{"formula": "β-Ge3N4(0001) slab", "case": "6.2 Å film", "xc": "PBE", "ionization energy [eV]": 6.21}
{"formula": "ZrO2", "sg": "P42/nmc", "case": "(100) surface, 7.2 Å film", "xc": "PBE", "ionization energy [eV]": 5.86}
{"formula": "SnSiO4(010) slab", "sg": "P21/c", "case": "4.6 Å film", "xc": "HSE06@PBE", "ionization energy [eV]": 9.32}
{"formula": "Sb4SeSTe4", "sg": "Pm", "case": "sheet, 1 layer", "xc": "r2SCAN+rVV10", "remark": "doubtful", "ionization energy [eV]": 5.29}
{"formula": "Cs2MoTlF6", "sg": "Fm-3m", "case": "(110) surface, 10.1 Å film", "xc": "r2SCAN", "ionization energy [eV]": 3.54}
{"formula": "Mo3SeS5", "case": "sheet", "xc": "PBE", "remark": "doubtful", "ionization energy [eV]": 5.97}
{"formula": "MgSn2O3", "sg": "P21/m", "case": "(010) surface, 8.0 Å film", "xc": "PBE", "ionization energy [eV]": 4.32}
{"formula": "CsCd4P3", "sg": "R-3m", "case": "(11-20) surface, 8.7 Å film", "xc": "r2SCAN+D3(BJ)-ATM", "ionization energy [eV]": 4.16}
{"formula": "2H-GaP(10-10) slab", "case": "6.7 Å film", "xc": "WC", "ionization energy [eV]": 5.38, "experiment": "GaP (F-43m): ionisation energy = 5.86 eV"}
{"formula": "zinc-blende CdTe(110) slab", "sg": "F-43m", "case": "4.7 Å film", "xc": "RPBE", "ionization energy [eV]": 5.32, "experiment": "ionisation energy = 5.78 eV ((110) face, photothreshold)"}
{"formula": "Hf2SnO6", "case": "sheet", "xc": "HSE06@PBE", "ionization energy [eV]": 9.30}
{"formula": "rhombohedral Bi2Se3", "sg": "R-3m", "case": "ultrathin sheet, 1 layer", "xc": "r2SCAN", "ionization energy [eV]": 6.19}